Computed values

compound  space group  case  theory  calculated energy gap [eV]
K2HgSiSe4  I-42m  on the lattice of K2HgGeSe4  HSE12  2.96